First-principles data

- alpha-gallium(III) nitride, S incorporated on the N sublattice neighboring a N vacancy, ground-state configuration in each charge state: hybrid DFT (HSE06) (remark: not checked against measurements) minimum principal component of the elastic dipole tensor, charge state +1, Fermi level at the valence band maximum (positive for expansion) 9.5 eV, intermediate principal value of the elastic dipole tensor (positive = expansive) for charge state +1, Fermi level at the VBM 12.2 eV, most positive principal value of the elastic dipole tensor for charge state +1, Fermi level pinned at the VBM (positive for an expansive defect) 19.9 eV
- 4H-carborundum (No. 186), B incorporated on the Si sublattice neighboring Mg incorporated on the Si sublattice, ground-state configuration in each charge state: hybrid DFT (HSE06) (remark: the spin is unsure; not checked against measurements) lowest principal elastic dipole moment at charge 0 (positive sign: defect expands the lattice) -1.1 eV, P2 (q = 0), elastic dipole tensor eigenvalue with P1 ≤ P2 ≤ P3 (positive for expansion) 1.1 eV, elastic dipole tensor, max. principal value (q = 0, > 0 for expansion) 3.5 eV
- hafnium zirconate (No. 7), La incorporated on the Hf sublattice neighboring Ta incorporated on the Hf sublattice, ordered alloy, ground-state structure in each charge state: DFT (r2SCAN) (remark: not checked against measurements) lowest principal elastic dipole moment at charge 0 (positive sign: defect expands the lattice) 11.3 eV, P2 (q = 0), elastic dipole tensor eigenvalue with P1 ≤ P2 ≤ P3 (positive for expansion) 14.6 eV, elastic dipole tensor, max. principal value (q = 0, > 0 for expansion) 18.9 eV
- zircon-type hafnium orthosilicate, Ti incorporated on the Hf sublattice neighboring an O vacancy, ground-state configuration in each charge state: DFT (r2SCAN) (remark: not checked against measurements) minimum principal component of the elastic dipole tensor, charge state +2, Fermi level at the valence band maximum (positive for expansion) -14.0 eV, intermediate principal value of the elastic dipole tensor (positive = expansive) for charge state +2, Fermi level at the VBM -5.9 eV, most positive principal value of the elastic dipole tensor for charge state +2, Fermi level pinned at the VBM (positive for an expansive defect) 6.2 eV
- HfO2 (Pca21), N on O's site next to Sc on Hf's site, in its lowest form at each charge: hybrid DFT (HSE06) (remark: not checked against measurements) minimum principal component of the elastic dipole tensor, charge state +2, Fermi level at the valence band maximum (positive for expansion) -1.9 eV, intermediate principal value of the elastic dipole tensor (positive = expansive) for charge state +2, Fermi level at the VBM 6.0 eV, most positive principal value of the elastic dipole tensor for charge state +2, Fermi level pinned at the VBM (positive for an expansive defect) 12.2 eV
- rock-salt magnesia, Li incorporated on the Mg sublattice neighboring Ti incorporated on the Mg sublattice, ground-state configuration in each charge state: DD-r²SCAN (remark: the supercell may bias an open shell's anisotropy; not checked against measurements) lowest principal elastic dipole moment at charge 0 (positive sign: defect expands the lattice) -0.4 eV, P2 (q = 0), elastic dipole tensor eigenvalue with P1 ≤ P2 ≤ P3 (positive for expansion) 1.5 eV, elastic dipole tensor, max. principal value (q = 0, > 0 for expansion) 2.1 eV
- bixbyite yttrium(III) oxide, F incorporated on the O sublattice neighboring an O vacancy, lowest-energy state along the hop path: DFT-PBEsol (remark: the pair may not be bound; a rival form or path lies close; not checked against measurements) minimum principal component of the elastic dipole tensor, charge state +3, Fermi level at the valence band maximum (positive for expansion) 2.3 eV, intermediate principal value of the elastic dipole tensor (positive = expansive) for charge state +3, Fermi level at the VBM 5.7 eV, most positive principal value of the elastic dipole tensor for charge state +3, Fermi level pinned at the VBM (positive for an expansive defect) 7.0 eV
- carbon (No. 227), Al substitutional neighboring a N substitutional, ground-state configuration in each charge state: hybrid DFT (HSE06) minimum principal component of the elastic dipole tensor, charge state +1, Fermi level at the valence band maximum (positive for expansion) 22.2 eV, intermediate principal value of the elastic dipole tensor (positive = expansive) for charge state +1, Fermi level at the VBM 28.6 eV, most positive principal value of the elastic dipole tensor for charge state +1, Fermi level pinned at the VBM (positive for an expansive defect) 30.9 eV
- monoclinic zirconium oxide, C incorporated on the O sublattice neighboring Y incorporated on the Zr sublattice, ground-state configuration in each charge state: hybrid DFT (HSE06) (remark: the supercell may bias an open shell's anisotropy; not checked against measurements) lowest principal elastic dipole moment at charge 0 (positive sign: defect expands the lattice) 5.3 eV, P2 (q = 0), elastic dipole tensor eigenvalue with P1 ≤ P2 ≤ P3 (positive for expansion) 11.7 eV, elastic dipole tensor, max. principal value (q = 0, > 0 for expansion) 19.4 eV
- tantalum metal (No. 229), In–vacancy pair, lowest-energy state along the hop path: DFT-PBEsol (remark: a rival form or path lies close; this method missed its lab check) lowest principal elastic dipole moment (positive sign: defect expands the lattice) -8.0 eV, P2, elastic dipole tensor eigenvalue with P1 ≤ P2 ≤ P3 (positive for expansion) -5.9 eV, highest principal component of the elastic dipole tensor, P_max (positive for expansion of the host) -5.9 eV
- cuprite (dicopper oxide), Cl incorporated on the O sublattice neighboring Cl incorporated on the O sublattice, ground-state configuration in each charge state: DFT (r2SCAN) (remark: the supercell may bias an open shell's anisotropy; not checked against measurements) minimum principal component of the elastic dipole tensor, charge state -1, Fermi level at the valence band maximum (positive for expansion) -11.4 eV, intermediate principal value of the elastic dipole tensor (positive = expansive) for charge state -1, Fermi level at the VBM -7.5 eV, most positive principal value of the elastic dipole tensor for charge state -1, Fermi level pinned at the VBM (positive for an expansive defect) -4.2 eV
- zinc-blende ZnS (No. 216), interstitial Pt, lowest-energy state along the hop path: hybrid DFT (HSE06) (remark: not checked against measurements) lowest principal elastic dipole moment at charge 0 (positive sign: defect expands the lattice) 8.9 eV, P2 (q = 0), elastic dipole tensor eigenvalue with P1 ≤ P2 ≤ P3 (positive for expansion) 9.1 eV, elastic dipole tensor, max. principal value (q = 0, > 0 for expansion) 14.4 eV
- bixbyite In2O3 (Ia-3), interstitial Ni, in the lowest form on its migration path: DFT (r2SCAN) (remark: the supercell may bias an open shell's anisotropy; not checked against measurements) minimum principal component of the elastic dipole tensor, charge state +2, Fermi level at the valence band maximum (positive for expansion) 6.0 eV, intermediate principal value of the elastic dipole tensor (positive = expansive) for charge state +2, Fermi level at the VBM 6.0 eV, most positive principal value of the elastic dipole tensor for charge state +2, Fermi level pinned at the VBM (positive for an expansive defect) 9.6 eV
- alpha-aluminium oxide, Zn incorporated on the Al sublattice neighboring Zn incorporated on the Al sublattice, ground-state configuration in each charge state: DD-r²SCAN (remark: the supercell may bias an open shell's anisotropy; not checked against measurements) minimum principal component of the elastic dipole tensor, charge state -1, Fermi level at the valence band maximum (positive for expansion) 9.3 eV, intermediate principal value of the elastic dipole tensor (positive = expansive) for charge state -1, Fermi level at the VBM 21.6 eV, most positive principal value of the elastic dipole tensor for charge state -1, Fermi level pinned at the VBM (positive for an expansive defect) 24.3 eV
- zinc-blende SiGe, W incorporated on the Si sublattice, ordered alloy, ground-state structure in each charge state: DD-r²SCAN (remark: the same atoms are lower as another defect; the spin is unsure; not checked against measurements) minimum principal component of the elastic dipole tensor, charge state -1, Fermi level at the valence band maximum (positive for expansion) 2.8 eV, intermediate principal value of the elastic dipole tensor (positive = expansive) for charge state -1, Fermi level at the VBM 2.8 eV, most positive principal value of the elastic dipole tensor for charge state -1, Fermi level pinned at the VBM (positive for an expansive defect) 5.1 eV
- diamond-cubic germanium (No. 227), Al substitutional neighboring a S substitutional, ground-state configuration in each charge state: DD-r²SCAN minimum principal component of the elastic dipole tensor, charge state +1, Fermi level at the valence band maximum (positive for expansion) -0.1 eV, intermediate principal value of the elastic dipole tensor (positive = expansive) for charge state +1, Fermi level at the VBM 1.7 eV, most positive principal value of the elastic dipole tensor for charge state +1, Fermi level pinned at the VBM (positive for an expansive defect) 1.7 eV